Task: estimate the LDA result for InTlSeCl₆ (I4̄) (-1.6% uniaxial strain along [001]).
Answer: strain energy Es 0.467 meV/atom and σ_uniaxial (tensile > 0) -0.385 GPa

Task: estimate the MACE-MPA-0 (machine-learned potential) result for SnBe₂SiP₄ (I4̄) (+3% biaxial strain in the (001) plane).
Answer: strain energy Es 11.53 meV/atom and mean biaxial stress (tension positive) 3.242 GPa

Task: estimate the GFN1-xTB (tight binding) result for Al₃GaPAs₃ (Amm2) (+3% biaxial strain in the (001) plane).
Answer: strain energy Es 9.701 meV/atom and mean biaxial stress (tension positive) 2.254 GPa

Task: estimate the r²SCAN result for InAl3Sb4 (Pmm2) (-0.8% uniaxial strain along [100]).
Answer: strain energy Es 0.490 meV/atom and σ_uniaxial (tensile > 0) -0.641 GPa